{"compound": "RbYbHfF7", "space_group": "Cmcm", "method": "r2SCAN", "Fermi-level density of states [per eV per atom]": 0.096}
{"compound": "FeNi5", "space_group": "C2/m, monoclinic", "method": "r2SCAN", "Fermi-level density of states [per eV per atom]": 0.87}
{"compound": "Ag3HfBr2F6", "space_group": "C2/m, monoclinic", "method": "r2SCAN", "Fermi-level density of states [per eV per atom]": 0.36}
{"compound": "TaMoGaC", "space_group": "P-3m1, trigonal", "method": "r2SCAN", "Fermi-level density of states [per eV per atom]": 0.43}
{"compound": "Mo2Fe", "space_group": "I4/mcm, tetragonal", "method": "r2SCAN", "Fermi-level density of states [per eV per atom]": 1.08}
{"compound": "C14H16AuS6", "space_group": "P-1, triclinic", "method": "r²SCAN+rVV10", "Fermi-level density of states [per eV per atom]": 0.059}
{"compound": "Nb8C3N2", "space_group": "C2/m", "method": "r2SCAN", "Fermi-level density of states [per eV per atom]": 0.33}
{"compound": "VNi14Zn", "space_group": "P4/mmm, tetragonal", "method": "r2SCAN", "Fermi-level density of states [per eV per atom]": 1.01}
{"compound": "Ti2PtAgAl2", "space_group": "P-6m2, hexagonal", "method": "r2SCAN", "Fermi-level density of states [per eV per atom]": 0.44}
{"compound": "ErTiSi", "space_group": "P4/nmm", "method": "r2SCAN", "Fermi-level density of states [per eV per atom]": 0.41}
{"compound": "AgScSbS4", "space_group": "Imma, orthorhombic", "method": "r2SCAN", "Fermi-level density of states [per eV per atom]": 0.30}
{"compound": "AgZn2", "space_group": "C2/m, monoclinic", "method": "r2SCAN", "Fermi-level density of states [per eV per atom]": 0.23}
{"compound": "Fe2RuGa", "space_group": "F-43m", "method": "r2SCAN", "Fermi-level density of states [per eV per atom]": 0.57}
{"compound": "ZrRhIr", "space_group": "P63/mmc", "method": "r2SCAN", "Fermi-level density of states [per eV per atom]": 0.63}
{"compound": "V6Ru5Rh", "space_group": "C2/m", "method": "r2SCAN", "Fermi-level density of states [per eV per atom]": 0.55}
{"compound": "LaPt4In4", "space_group": "P63/mmc", "method": "r2SCAN", "Fermi-level density of states [per eV per atom]": 0.36}